DFT results

[B3LYP-D4/C-PCM] transition state in the aqueous cleavage of the Hf-N bond of HfF3-NH2 (a cluster model of the oxidised surface of a nitride of Hf) by acid hydrolysis with H3O⁺, 3 further explicit waters, etchant at 1 mol/L, hydrolysis; at this point: Hf-N breaks and H transfer: Hf-N distance (bond to the leaving group) = 2.974 Å, magnitude of the imaginary frequency = 191 cm-1
[B3LYP-D4/C-PCM] the second transition state in the aqueous cleavage of the Hf-N bond of HfF3-NH2 (a cluster model of the oxidised surface of a nitride of Hf) by HF, 3 further explicit waters, etchant at 1 mol/L, a path on which the metal first binds the new group; at this point: Hf-N breaks: Hf-N distance (bond to the leaving group) = 3.060 Å, magnitude of the imaginary frequency = 150 cm-1